We ran HSE06 + SOC on electrons in Li4Sr3Si2N6 (C2/m) and found that its peak relaxation-time-normalized power factor at 300 K is 6.9 ×10¹⁰ W/(m K² s), its peak relaxation-time-normalized power factor at 600 K is 17 ×10¹⁰ W/(m K² s) and its peak relaxation-time-normalized power factor at 900 K is 30 ×10¹⁰ W/(m K² s). We ran r2SCAN+U on CoZrSbO$_{6}$ (P4$_{2}$nm) (T = 300 K) and found that its phonon thermal conductivity in the a direction inside one 100 nm grain is 5.6 W m-1 K-1, its κ$_{L}$ along b in a single 100 nm grain is 5.6 W m-1 K-1 and its c-axis lattice thermal conductivity of a single 100 nm grain is 5.1 W m-1 K-1. We ran r²SCAN on YNiC$_{2}$ (Amm2) and found that its room-temperature resistivity is 63.0 uOhm cm. When Mn$_{2}$AlCr$_{3}$Se$_{8}$ (R-3m) is calculated with r²SCAN, the Mn-projected ⟨ω$_{ph}$⟩ is 168 cm-1, the Al-projected ⟨ω$_{ph}$⟩ is 257 cm-1, the Cr-projected ⟨ω$_{ph}$⟩ is 224 cm-1 and the Se-projected ⟨ω$_{ph}$⟩ is 155 cm-1.